Compound & Space group & Functional & Result \\
\hline
Ag1 La4 Li1 O8 & Cmmm & r²SCAN & net magnetic moment 0.00 μB per atom \\
Tl2TiF6 & P-3m1 & r²SCAN+rVV10 & highest vibration at Γ, without the longitudinal shift 594 cm⁻¹; strongest Raman line between 120 and 400 cm⁻¹ 261 cm⁻¹; scattering efficiency of the strongest Raman line between 120 and 400 cm⁻¹ 142.1 10⁻⁹ per cm and steradian; scattering efficiency of all the Raman lines between 120 and 400 cm⁻¹, longitudinal ones aside 160.4 10⁻⁹ per cm and steradian; share of the strongest Raman line between 120 and 400 cm⁻¹ in the spectrum's area 41 % \\
Ca2LaP2 & P-3m1 & r²SCAN+rVV10 & calculated band gap 0.00 eV \\
H3 Na1 O3 Zr2 & R3m & r²SCAN & electronic permittivity 4.67 \\